First-principles data

With r²SCAN, we obtain for Ga8As7N (F-43m) an interband ε2 (0.5 eV) of 1.7, an interband ε2 (0.75 eV) of 3.1, an interband ε2 (1 eV) of 1.9, an interband ε2 (1.25 eV) of 1.7, an interband ε2 (1.5 eV) of 2.0 and an interband ε2 (2 eV) of 2.8. With r²SCAN+rVV10, we obtain for Fr3Sn2Br9 (P-3m1) a mean Bader charge (Fr) of 0.87 e, a mean Bader charge (Sn) of 1.43 e and a mean Bader charge (Br) of -0.61 e.